First-principles data

AuSn2 (I4/mmm) by revPBE (remark: doubtful: the k-mesh, or the interpolation on it, may be too coarse) → density of electronic states g(E) within roughly 0.2 eV on either side of the Fermi level 0.344 states/eV per atom, Fermi velocity averaged over the Fermi surface 9.795 10⁵ m/s
NiCu3 (Cmmm), +1.2% biaxial strain in the (100) plane by r2SCAN meta-GGA → density of electronic states g(E) within roughly 0.2 eV on either side of the Fermi level 0.466 states/eV per atom, Fermi velocity averaged over the Fermi surface 5.349 10⁵ m/s